Computed values

[DFT-PBEsol] Au2In2Bi (P-3m1) (remark: doubtful: the k-mesh, or the interpolation on it, may be too coarse): mean density of states in a window of roughly ±0.2 eV centred on EF = 0.412 states/eV per atom
[DFT-HSE06] CsNpCuS3 (Cmcm): maximum local spin moment = 2.896 μ_B
[HSE06+SOC] Rb2MnCl6 (No. 225), parallel spin alignment: computed VBM–CBM gap = 2.1 eV
[DFT-r2SCAN] K2UO4 (No. 139), (100)-plane biaxial strain: +3%, cell clamped out of plane: average nearest-neighbour interatomic distance = 2.272 angstrom, distance from oxygen to the closest atom in its first coordination shell = 1.924 angstrom, first-shell O bond distance (max.) = 2.235 angstrom